{"compound": "hexagonal yttrium gallium silicide (Y3Ga5Si)", "space_group": "P-62m", "method": "r²SCAN", "bulk modulus [GPa]": 86}
{"compound": "triclinic Li6Mg2Ta5Sb5O30", "space_group": "P1", "method": "r²SCAN", "shear modulus [GPa]": 107, "Young's modulus [GPa]": 258}
{"compound": "monoclinic Ag2CdSiTe4", "space_group": "Pc", "method": "HSE06+D3", "magnetic moment [μB per atom]": 0.00}
{"compound": "monoclinic ThTeSe2", "space_group": "P21/m", "method": "HSE", "calculated least direct gap [eV]": 1.11, "calculated band gap with spin-orbit coupling [eV]": 0.96}
{"compound": "CrN2", "space_group": "P-6m2", "method": "TASK", "calculated band gap [eV]": 0.64}
{"compound": "cubic barium palladium sulfide (BaPdS)", "space_group": "P213", "method": "GGA-PBEsol", "shear modulus [GPa]": 16, "Young's modulus [GPa]": 44}
{"compound": "KMnFeO4", "space_group": "P21/m", "system": "(001) surface", "method": "r2SCAN+U", "ionization energy [eV]": 1.55}
{"compound": "YSbS3", "space_group": "Pnma", "method": "HSE06+D3", "formation energy [eV per atom]": -1.34}